DFT results

Ga3Mo2S7 [P-6] by r2SCAN -> ΔEf -0.87 eV/atom